Simulation summary

## amorphous SnO2, one Kr atom, at one cell's lowest site, centred 1.86 Å from the nearest atom of the undisturbed glass, closest contact Kr to O 2.63 Å, at rest
r²SCAN+rVV10 results
remark: a learned potential made the glass
harmonic vibrational frequency of the guest's highest mode with the glass atoms frozen: 190 cm⁻¹
2nd highest harmonic frequency of the guest (host atoms fixed): 170 cm⁻¹
3rd highest harmonic frequency from the guest-only partial Hessian: 130 cm⁻¹

## a-Si:H with 10 at.% H (H12Si108 model), one Xe atom, static, min.-energy site, 1 cell, d(center–nearest atom) = 2.34 Å in pristine glass, min. contact d(Xe···H) = 2.60 Å
r²SCAN+rVV10 results
remark: a learned potential made the glass
harmonic vibrational frequency of the guest's highest mode with the glass atoms frozen: 110 cm⁻¹
2nd highest harmonic frequency of the guest (host atoms fixed): 70 cm⁻¹
3rd highest harmonic frequency from the guest-only partial Hessian: 40 cm⁻¹

## Y2O3 glass, one H2 molecule, at one cell's bottleneck, in a ring of 3 Y and 3 O atoms, centred 1.68 Å from the nearest atom of the undisturbed glass, closest contact H to O 1.62 Å, at the transition state
r²SCAN+rVV10 results
remark: a learned potential made the glass; bonds of the glass change; for the intact gas, which may also react with the glass; counted from a lower form of the glass; a lower path may be missing
harmonic vibrational frequency of the guest's highest mode with the glass atoms frozen: 3670 cm⁻¹
2nd highest harmonic frequency of the guest (host atoms fixed): 1490 cm⁻¹
3rd highest harmonic frequency from the guest-only partial Hessian: 1230 cm⁻¹
ω_harm of the guest (4th highest mode, fixed host): 790 cm⁻¹
ω_harm of the guest (5th highest mode, fixed host): 670 cm⁻¹

## Sc2O3 glass, one Ne atom, static, min.-energy site, 1 cell, d(center–nearest atom) = 1.94 Å in pristine glass, min. contact d(Ne···O) = 2.42 Å
r²SCAN+rVV10 results
remark: a learned potential made the glass; bonds of the glass change
harmonic vibrational frequency of the guest's highest mode with the glass atoms frozen: 300 cm⁻¹
2nd highest harmonic frequency of the guest (host atoms fixed): 190 cm⁻¹
3rd highest harmonic frequency from the guest-only partial Hessian: 120 cm⁻¹

## GeSe2 glass, one CH4 molecule, static, min.-energy site, 1 cell, d(center–nearest atom) = 3.43 Å in pristine glass, min. contact d(H···Se) = 2.87 Å
r²SCAN+rVV10 results
remark: a learned potential made the glass
ω_harm of the guest (7th highest mode, fixed host): 1310 cm⁻¹
ω_harm of the guest (8th highest mode, fixed host): 1300 cm⁻¹
ω_harm of the guest (9th highest mode, fixed host): 1300 cm⁻¹
ω_harm of the guest (10th highest mode, fixed host): 220 cm⁻¹
ω_harm of the guest (11th highest mode, fixed host): 210 cm⁻¹
ω_harm of the guest (12th highest mode, fixed host): 180 cm⁻¹

## amorphous GeO2, one H2 molecule, at one cell's bottleneck, in a ring of 9 Ge and 9 O atoms, centred 2.29 Å from the nearest atom of the undisturbed glass, closest contact H to O 2.42 Å, at the transition state
r²SCAN+rVV10 results
remark: a learned potential made the glass; the top is approximate, as no saddle converged
harmonic vibrational frequency of the guest's highest mode with the glass atoms frozen: 4420 cm⁻¹
2nd highest harmonic frequency of the guest (host atoms fixed): 550 cm⁻¹
3rd highest harmonic frequency from the guest-only partial Hessian: 430 cm⁻¹
ω_harm of the guest (4th highest mode, fixed host): 300 cm⁻¹